Simulation summary

Calculations on CH4 adsorbed on the Ir(211) surface with detailed balance with unit sticking on r2SCAN+rVV10//rev-vdW-DF2 (remark: the same calculation in rev-vdW-DF2 missed its lab check on binding energies) yield a log10(k_des/s⁻¹) at 200 °C of 10.1, a log10(k_des/s⁻¹) at 300 °C of 10.6 and a log10(k_des/s⁻¹) at 400 °C of 11.0.
With B2GP-PLYP-D3(BJ)//ωB97X-D3(BJ), we obtain for gaseous HfCl(NH2) (name: amidochlorohafnium) (remark: not checked against measurements) a vertical photodetachment energy of the anion of 0.85 eV.
Calculations on wurtzite-structure AlN containing 12.5 at.% boron and 12.5 at.% gadolinium relative to total cations (zero pressure, one Al36B6Gd6N48 SQS, single-domain state) with r²SCAN (remark: not checked against measurements) yield an elastic stiffness coefficient c11 (Voigt notation) of 286 GPa, an elastic stiffness coefficient c12 (Voigt notation) of 121 GPa, an elastic stiffness coefficient c13 (Voigt notation) of 118 GPa, an elastic stiffness coefficient c33 (Voigt notation) of 289 GPa and an elastic stiffness coefficient c44 (Voigt notation) of 85 GPa.
With HISS, we obtain for a N2 molecule at an interstitial site in amorphous InGaZnO with an In:Ga:Zn ratio of 4:2:3 (relative to N2 gas with E_F at the conduction band minimum, for a void-adjacent site whose q = 0 configuration is molecular N2 with neither N metal-bound) (remark: a learned potential made the glass; not checked against measurements; without dispersion; one site in one model) an E_f (q = 0) of 1.77 eV.
Calculations on the initial uptake of tricarbonyl(trimethylenemethane)ruthenium with no inhibitor on bare Ru(0001) versus dried amorphous SiO2, with strained, exposed Si and 1.4 free OH per nm² (precursor supplied at 10 Pa) with transition-state theory on optB88-vdW//r2SCAN+rVV10 (no better than guessing on published processes) (remark: r2SCAN+rVV10 missed its lab check on sticking probabilities; first steps on ideal surfaces, not a film's selectivity; one patch of a glass that a learned potential made; the limits are for a further step that takes 1 s or no time; the slab has a lower form; this approach missed its lab check on selectivity; uptake on Ru(0001) may be too high; uptake on dried SiO2 is rough) yield a lower limit of log10 of the uptake rate on Ru(0001) over that on dried SiO2 (150 °C) of 5.1, a lower limit of log10 of the uptake rate on Ru(0001) over that on dried SiO2 (250 °C) of 5.1, a lower limit of log10 of the uptake rate on Ru(0001) over that on dried SiO2 (350 °C) of 5.0, a upper limit of log10 of the uptake rate on Ru(0001) over that on dried SiO2 (150 °C) of 6.6, a upper limit of log10 of the uptake rate on Ru(0001) over that on dried SiO2 (250 °C) of 8.7 and a upper limit of log10 of the uptake rate on Ru(0001) over that on dried SiO2 (350 °C) of 10.1.
With HSE06 on r2SCAN+rVV10 geometries, we obtain for a slab model of the orthorhombic Pbcn Hf0.5Zr0.5O2 (110) surface (free-standing, 3 cation layers) (clean slab, Hf and Zr on alternating planes, indexed to a 5.0 × 5.7 × 5.2 Å bulk cell) (remark: this method missed its lab check; the k-mesh can miss a band edge) an ionization energy from the bulk VBM averaged over both surfaces of 7.64 eV.
With r2SCAN ΔSCF on r2SCAN+rVV10 geometries, we obtain for a Cl atom (in ClMoO2; bonded to Mo) of the adsorbed product of the step MoO2Cl2 → MoO2Cl* + Cl* on bare GaAs(110) surface (0.74 nm⁻² coverage) (remark: not checked against measurements; the product may have lower forms; less sure, as electrons probably drifted into a level that the hole pulls down) a Cl 2p3/2 core-level shift with respect to Mo-bound Cl in gaseous MoO2Cl2 of -2.27 eV and a final-state component ΔE_final of the Cl 2p3/2 shift from Cl bonded to Mo in MoO2Cl2 gas of -2.33 eV.
Calculations on the gas-phase reaction Hf(NMe2)4(thf) → Hf(NMe2)4 + THF (thf: tetrahydrofuran) with r2SCAN-D4//PBE0-D3(BJ) (remark: not checked against measurements) yield a bond dissociation enthalpy, ΔH_298 of 47.2 kJ mol⁻¹.
With r2SCAN+rVV10//rev-vdW-DF2, we obtain for SiH2CH3* → CH3* + SiH2* on hex. MoSi2(10-11) (Si-term.) (remark: the same calculation in rev-vdW-DF2 missed its lab check; the barrier may be far too high, as the path may not begin at the reactant's lowest pose) an activation energy (E_a) relative to the adsorbed reactant state of 0.89 eV.
Calculations on the gas-phase reaction SeClBr → SeCl + Br with CCSD(T)//PBE0-D3(BJ) yield a bond dissociation enthalpy, ΔH_298 of 194.0 kJ mol⁻¹.
Calculations on the reaction 5 Mo(N(CH3)2)4(g) + 3 SiH4(g) → Mo5Si3(s) + 16 HN(CH3)2(g) + 4 CH3NCH2(g) with rev-vdW-DF2 (remark: this method missed its lab check, putting depositions too far uphill) yield an electronic energy change of the reaction, ΔE of -6.97 eV, a reaction Gibbs energy at 200 °C with all gaseous species at partial pressures of 1 bar of -15.14 eV, a reaction Gibbs energy at 300 °C with all gaseous species at partial pressures of 1 bar of -16.97 eV and a reaction Gibbs energy at 400 °C with all gaseous species at partial pressures of 1 bar of -18.77 eV.
With r2SCAN+rVV10, we obtain for MoO2Cl2 adsorbed on a full inhibitor layer of trimethoxy(propyl)silane (bound by Si(nPr)(OMe)3 + H* → SiC5H13O2* + CH4O; 2.0 per nm²) on a-TiO2 (4.1 OH/nm²) (lateral cell area: 1.46 nm²) (remark: one patch of a glass that a learned potential made) a shortest chlorine–hydrogen distance, from the molecule to the surface of 2.59 Å, a shortest chlorine–titanium distance, from the molecule to the surface of 2.58 Å, a shortest molybdenum–oxygen distance, from the molecule to the surface of 2.02 Å, a vertical distance of the precursor's Mo above the undisturbed layer's highest heavy atom of -4.0 Å and a net charge of the adsorbed molecule by Bader charge analysis of -0.16 e.
With PBEsol (partly with r2SCAN force constants) + T-matrix and Boltzmann transport, we obtain for boron substituting for aluminum in zinc blende AlP (neutral charge state, defect density 1×10²⁰ cm⁻³) (remark: the same calculation in r2SCAN missed its lab check) a thermal conductivity (lattice part, 200 K) of 91.7 W m-1 K-1, a thermal conductivity (lattice part, 400 K) of 43.5 W m-1 K-1 and a thermal conductivity (lattice part, 600 K) of 28.5 W m-1 K-1.
Calculations on the gas-phase dissociative ionization e⁻ + CoMe(CO)4 → CoMe(CO)3⁺ + CO + 2 e⁻ with r2SCAN-D4//ωB97X-D3(BJ) (remark: not checked against measurements; the double hybrid and the other functionals disagree) yield a thermodynamic threshold (T = 0 K) of 9.34 eV.
With r2SCAN+rVV10, we obtain for one Ta atom on free-standing monolayer 1H-WS2 with one W vacancy (where it lands, in a periodic sheet of 80 atoms) a HOMO energy referenced to vacuum at the atom-bearing face of -5.91 eV and a LUMO energy referenced to vacuum at the atom-bearing face of -5.76 eV.
With r2SCAN+rVV10, we obtain for polar orthorhombic (Pca21) ZrO2 with Ba on 3.12% of the cation sites and compensating vacancies on 1.56% of the O sites ((001) film at +2% biaxial strain, one quasi-random Zr31BaO63 cell, uniform polarization reversal through the tetragonal structure) (remark: the tetragonal structure is no minimum here, so the path may pass by others) an average anion displacement relative to the cations of 0.462 Å and a Z* of an anion averaged over its travel of -1.89 e.